Calculated properties

According to PBEsol+D3(BJ), rhombohedral Bi2Sb2Se3STe2 (No. 160) has an electron effective mass of 0.14 m_e.